compound & symmetry & system & functional & remark & result \\
\hline
Mo(110) (clean) & - & band of the symmetric Mo-C stretch of CH bonded to two C and three Mo (mixed with the Mo-C stretch of C bonded to three C and Mo; one mode per cell) at the reacting site after the step Pt(MeCp)Me3 → Pt(MeCp)Me2* + Me*, simulation cell of 1.1 nm² & r²SCAN+rVV10 & not checked against measurements; other bonds also changed, which the equation doesn't show; the product may have lower forms & integrated IR absorption intensity per cell, polarised along the surface normal 0.2 km/mol \\
wet-etch step in which OH⁻(aq) breaks the Ge-Ge bond of Ge(SiH$_{3}$)$_{2}$(OH)-GeH$_{3}$ (cluster model of SiGe) & - & explicit solvation by 3 further H2O, 1 mol dm⁻³ etchant, by an associative mechanism & ωB97M-V/SMD//B3LYP-D4 & this method missed its lab check & free energy of the second transition state (Ge–Ge bond breaking) with respect to the isolated reactants at 25 °C 64.1 kJ mol⁻¹ \\
polar o-HfO$_{2}$ with 6.25% of the cations replaced by Y and 1.56% of the O sites left vacant as compensation & - & Hf$_{30}$Y$_{2}$O$_{63}$ SQS supercell, one configuration, matched to the polar phase's (111) plane at +2% biaxial strain, own lowest-energy orientation & HSE06 on r²SCAN+rVV10 geometries & not checked against measurements & calculated E$_{gap}$ (counting any defect levels) 5.03 eV \\
polar orthorhombic HfO$_{2}$ (space group Pca2_1) with 6.25% of the cations replaced by Sr and 6.25% by Mo & - & cell and ions relaxed to zero stress, single Hf$_{28}$Sr$_{2}$Mo$_{2}$O$_{64}$ SQS cell, single-domain state, 1 along the long axis, 3 along P measured from the fluorite phase & LDA & not checked against measurements & C$_{44}$ 86 GPa; C$_{55}$ 86 GPa; C$_{66}$ 124 GPa \\
amorphous indium zinc oxide with an atomic In:Zn ratio of 5:1 & - & O atom (bonded to 3 In; 2.75 Å from the defect) at interstitial H (charge -1; as a hydroxyl; nearest metals Zn at 2.6 Å, In at 2.6 Å, In at 2.7 Å, In at 2.8 Å and In at 2.8 Å) & r2SCAN & such values missed their lab check; a learned potential made the glass; it may ionize in a larger cell; metals trap two of the electrons, and in HSE06 such forms are almost never as stable as charge +1; includes a lasting rearrangement of the glass & nuclear quadrupole coupling constant C_Q of ¹⁷O 4.15 MHz; EFG asymmetry parameter η 0.85 \\
splitting of surface-bound Al(CH$_{3}$)$_{2}$Cl into surface-bound Al(CH$_{3}$)$_{2}$ and Cl on the Al/Ir-terminated (110) face of IrAl already carrying 9.8 adsorbed fluorine atoms per square nanometer & - & A = 1.02 nm² & optB88-vdW//rev-vdW-DF2 & the same calculation in rev-vdW-DF2 missed its lab check on clean surfaces' barriers; the layer has a lower arrangement that the search missed; the saddle has no imaginary mode on a rigid slab; the surface itself rearranges; the layer rearranges into a higher form than its reference, and a lower one may exist; the search may have missed a lower arrangement of the layer; may include a further rebuilding of the surface & apparent activation energy relative to the gas-phase reactant -2.39 eV \\
gaseous IrHF & - & name: fluorohydridoiridium & binary-encounter-Bethe (BEB) theory on G0W0 levels//ωB97X-D3(BJ) & not checked against measurements; a ground state's spin is unsure & k$_{iz}$ (Maxwellian, T$_{e}$ = 2 eV) 3.2e-16 m³/s; k$_{iz}$ (Maxwellian, T$_{e}$ = 3 eV) 2.3e-15 m³/s; k$_{iz}$ (Maxwellian, T$_{e}$ = 5 eV) 1.4e-14 m³/s; k$_{iz}$ (Maxwellian, T$_{e}$ = 10 eV) 6.4e-14 m³/s \\
amorphous In-Ga-Zn oxide (In:Ga:Zn = 5:1:6) & - & O atom (bonded to 3 In and 1 Zn; 2.65 Å from the defect) at an O vacancy holding one H (charge -1; as H on metal; the missing O was bonded to 3 In and 1 Ga; nearest metals In at 2.2 Å, In at 2.6 Å, Ga at 2.7 Å, In at 2.8 Å and In at 3.3 Å) & r2SCAN & such values missed their lab check; a learned potential made the glass; it may ionize in a larger cell; metals trap two of the electrons, and in HSE06 such forms are almost never as stable as charge +1 & nuclear quadrupole coupling constant C_Q of ¹⁷O 1.17 MHz; EFG asymmetry parameter η 0.59 \\
the gas-phase dissociative ionization e⁻ + IrCp(NCMe) → Ir(NCMe) + Cp⁺ + 2 e⁻ & - & NCMe: acetonitrile & r²SCAN-D4//ωB97X-D3(BJ) & not checked against measurements & thermochemical threshold at 0 K 12.91 eV \\
orthorhombic HfO$_{2}$ & No. 29 & (Mg$_{\mathrm{Hf}}$–La$_{\mathrm{Hf}}$) defect complex, most stable geometry for each charge state & r2SCAN & its two charges lie on unlike sites or axes; not checked against measurements & charge-state transition level (1-/0) referenced to the VBM 0.23 eV; linear pressure coefficient of ε(0/-1) − E$_{VBM}$ -7 meV/GPa; pressure derivative of the (0/-1) level depth below the conduction-band minimum 18 meV/GPa \\
wet-etch step in which HF$_{2}$⁻(aq) breaks the Si-Si bond of SiH$_{2}$(OH)-Si(SiH$_{3}$)$_{2}$GeH$_{3}$ (cluster model of SiGe) & - & explicit solvation by 3 further H2O, 1 mol dm⁻³ etchant, by an associative mechanism & r²SCAN-D4/SMD//B3LYP-D4 & this method missed its lab check; the change with temperature is unreliable; rough, as its top isn't a saddle & common logarithm of the transition-state theory (TST) rate per bond per second in 1 molar etchant at 80 °C 3.5 \\
gas-phase protolysis ScCp2Cl + N2H4 → Sc(NH2NH)CpCl + CpH & - & - & r²SCAN-D4//ωB97X-D3(BJ) & the same calculation in ωB97M-V missed its lab check on transition metals' reaction enthalpies & Δ$_{r}$H(298 K) 47.5 kJ mol⁻¹ \\